L12 trinickel silicide, at 3 GPa by PBEsol (remark: doubtful) => electron-phonon mass enhancement parameter λ 0.106, average distance an electron travels between collisions at 300 K 11.07 nm
In2GaP2As in I-4m2 by PBEsol => V/N 24 A^3/atom